When thermessaite (K<sub>2</sub>Al(SO<sub>4</sub>)F<sub>3</sub>) is calculated with HSE, the calculated least direct gap is 7.96 eV and the calculated band gap with spin-orbit coupling is 7.96 eV.
In the lab, Ho2O3 (Ia-3) shows a band gap of 5.3 eV. We ran HSE on Ho2O3 (C2/m) (remark: 4f levels left out) and found that its calculated least direct gap is 5.84 eV.
When triclinic MgMn<sub>4</sub>Si<sub>8</sub>O<sub>22</sub> (P1, no. 1) is calculated with HSE, the calculated least direct gap is 2.17 eV.
When In2Cr2TiS6 (C2/m) is calculated with HSE, the calculated least direct gap is 0.89 eV.
When MgFeTiO4 (P41) is calculated with HSE, the calculated least direct gap is 2.38 eV.
We ran r2SCAN+rVV10 on tetragonal Ca<sub>5</sub>Bi<sub>3</sub>F (I4/mcm, no. 140) and found that its calculated least direct gap is 0.44 eV and its calculated band gap with spin-orbit coupling is 0.00 eV.
When triclinic RbTl<sub>2</sub>TiCl<sub>6</sub> (P-1, no. 2) is calculated with HSE, the calculated least direct gap is 2.75 eV and the calculated band gap with spin-orbit coupling is 2.56 eV.
We ran HSE on CdZnCo2F8 (Cmmm) and found that its calculated least direct gap is 4.18 eV.
We ran HSE on Ba4GaNbO8 (P21/c) and found that its calculated least direct gap is 4.69 eV and its calculated band gap with spin-orbit coupling is 4.68 eV.
When PbUF6 (Cmme) is calculated with HSE, the calculated least direct gap is 3.38 eV.
When double perovskite Cs<sub>2</sub>NaTbCl<sub>6</sub> is calculated with HSE (remark: 4f levels left out), the calculated least direct gap is 6.55 eV.
When monoclinic lithium cesium tungstate (Cc, no. 9) is calculated with HSE, the calculated least direct gap is 6.27 eV, the calculated band gap with spin-orbit coupling is 6.27 eV and the calculated least direct gap with spin-orbit coupling is 6.27 eV.